Computed values

Task: estimate the DFT (r2SCAN) result for Sr2CaP2O8 (#166).
Answer: mean electron effective mass 0.53 electron masses